ZnAl2TeSe3 (space group P1), p-type carriers
functional: HSE06 with spin–orbit coupling
Seebeck coefficient (1e+18 cm⁻³ doping, 300 K): 536 uV/K
Seebeck coefficient (1e+19 cm⁻³ doping, 300 K): 345 uV/K
Seebeck coefficient (1e+20 cm⁻³ doping, 300 K): 189 uV/K
Seebeck coefficient (1e+21 cm⁻³ doping, 300 K): 64 uV/K